{"compound": "Mn2SeSO8", "space_group": "Amm2", "system": "+2% biaxial strain in the (001) plane, other dimensions held", "method": "r²SCAN", "magnetization M [μB/atom]": 0.83}
{"compound": "Al5Fe2Ge5", "space_group": "Cmcm, no. 63", "method": "PBE", "magnetization M [μB/atom]": 0.00}
{"compound": "CaMn2Se4", "space_group": "Fd-3m, no. 227", "method": "PBEsol", "magnetization M [μB/atom]": 1.14}
{"compound": "CaO6Ti3", "space_group": "P4/mmm, no. 123", "method": "vdW-DF-cx", "magnetization M [μB/atom]": 0.19}